Simulation summary

[r²SCAN+rVV10] chalcopyrite CuAlSe2 (I-42d): net magnetization = 0.00 μB per atom
[our DFT code (PBEsol)] Si: silicon with 2 B added and 3 Si removed, structure 0bf997: energy change from the start = -0.26 eV
[r²SCAN+rVV10] orthorhombic O4SZn (Pnma, orthorhombic): crystallographic density Dx = 3.98 g/cm^3, energy relative to competing phases = 5 meV atom⁻¹, cohesive energy = 4.31 eV/atom [experiment: density 3.8 g/cm³ (orthorhombic, 298 K), cohesive energy 2389 kJ/mol (atomisation enthalpy at 298 K)]
[VASP (PBEsol)] Cu Σ5(100) twist with Al and Y: separation work = 2.59 J/m², solute segregation energy = -0.799 eV per solute
[PET-OMat, on slabs that it relaxed and DFT didn't] monoclinic F4LiRh (P21/c, monoclinic): mean surface energy γ of the equilibrium morphology, with slab geometries optimised by an ML potential alone = 0.55 J/m², A_hkl/A_total of the dominant {hkl} form in the Wulff construction (MLIP-only slab relaxation) = 45 %, flatness of the equilibrium crystal shape from slabs relaxed only with a machine-learned interatomic potential = 1.08, equilibrium crystal shape (ECS) elongation from MLIP-only slab relaxations = 1.2, Wulff shape sphericity from slabs relaxed only with a machine-learned potential = 0.90
[r²SCAN+D4] monoclinic CdO2S5W2 (C2, monoclinic): formation enthalpy = -0.85 eV/atom
[r²SCAN] monoclinic BeLiN5Si3 (P21, monoclinic): formation enthalpy = -1.32 eV/atom
[HSE] trigonal Cl2Sr2Te (P-3m1, trigonal): calculated smallest valence-to-conduction band separation at the same k-point = 4.19 eV
[band alignment in G0W0 (on r²SCAN's bands)] tetragonal Cd2F6Hg (I4/mmm, tetragonal), (103) surface plane: G0W0 ionization potential = 9.83 eV, E_vac − E_CBM (G0W0, most stable face) = 4.89 eV
[r²SCAN] trigonal Au2CoO2 (P-3m1, trigonal): formation enthalpy = -0.71 eV/atom
[HSE] threefold-coordinated F in 3 nm HfO2 on 1.45 nm SiO2 with a −0.14 V dipole: Eb = 0.000 eV
[r²SCAN+rVV10] monoclinic AcPtSn (P21/c, monoclinic): formation enthalpy = -1.02 eV/atom